Computed values

1 ML H(fcc)/Co(0001), reaction BuSH → SBu* + H* (by S-H scission; BuSH = butanethiol), in-plane cell area 0.84 nm²
functional: rev-vdW-DF2//r2SCAN+rVV10
remark: not checked against measurements
reaction energy from the separated reactants to the adsorbed products: 0.30 eV

clean copper (111) surface, reaction [C6H13S]* + HfCl4 → Cl* + [C6H13S]HfCl3 at a full inhibitor layer of hexanethiol (bound by HexSH → C6H13S* + ½ H2; 6.1 per nm²), less one molecule per cell,, in-plane cell area 1.48 nm²
functional: rev-vdW-DF2//r2SCAN+rVV10
remark: not checked against measurements
E(separated products) − E(separated reactants): 1.12 eV